DFT results

Cu2ZnGeS4 (space group Ama2), -0.75% biaxial strain in the (100) plane / r2SCAN / lattice constant a 7.779 Å / lattice constant b 7.420 Å / lattice constant c 10.39 Å / density 4.358 g/cm³ / mean distance to the nearest neighbour 2.254 Å / shortest distance from S to its first shell of neighbours 2.219 Å [experiment: unstrained Cu2ZnGeS4 (tetragonal): density = 4.3561 g/cm³ (calculated from X-ray cell)]
Co₃Pt₂Ni₃ (space group R3̄m, #166) / EAM (force field) / lowest optical phonon at the zone centre (negative if imaginary) 79.55 cm⁻¹